Task: estimate the r2SCAN ΔSCF on r2SCAN+rVV10 geometries result for a Sb atom (in C6H18Cl2GeSbSi2; bonded to Ge and 2 Si) of the adsorbed product of the step O-GeCl3* + Sb(SiMe3)3 → O-GeCl2(Sb(SiMe3)2)* + SiMe3Cl (earlier: GeCl4 binds at O-H and loses Cl as HCl) on (101) face of alpha-cristobalite SiO2 carrying 4.9 hydroxyls per square nanometre as single silanols (adsorption density 0.61 nm⁻²) (remark: not checked against measurements; the product may have lower forms; less sure, as electrons probably drifted into a level that the hole pulls down).
Answer: core-level Sb 3d5/2 binding-energy shift (relative to Sb bonded to 3 Si in gaseous Sb(SiMe3)3) 0.95 eV and final-state (screening) part of the Sb 3d5/2 shift (relative to Sb bonded to 3 Si in gaseous Sb(SiMe3)3) -0.60 eV